First-principles data

Crystal & Space group & System & Method & Remark & Result \\
\hline
GaAlSb2 & P-4m2 & O on Sb's site, an ordered alloy & DD-RSH-CAM & - & nearest-neighbour O–Al distance, charge state +1 1.73 angstrom; O off-site displacement, q = +1 0.95 angstrom; nearest-neighbour O–Al distance, charge state -1 1.72 angstrom; O off-site displacement, q = -1 1.26 angstrom \\
ordered AlSb0.125As0.875 & F-43m & O_i, ordered alloy & DD-RSH-CAM & this charge state isn't settled & nearest-neighbour O–Al distance, charge state +2 1.81 angstrom \\